Computed values

Crystal  System  Method  Remark  Change in adsorption energy relative to the clean surface (positive = weaker binding) [eV]
NH$_{3}$* on Ru(0001) at an EtCp precoverage of 1.9 nm⁻²  1.59 nm² cell  r²SCAN+rVV10//rev-vdW-DF2  the same calculation in rev-vdW-DF2 missed its lab check on clean surfaces; the clean surface's cell may differ in width  0.40
MoCl$_{5}$ on Mo(110) with 5.3 preadsorbed Cl atoms per nm²  1.12 nm² cell  rev-vdW-DF2  this method missed its lab check on clean surfaces; the layer rearranges into a higher form than its reference, and a lower one may exist; it may split as it lands; an adsorbed state may be short-lived  1.74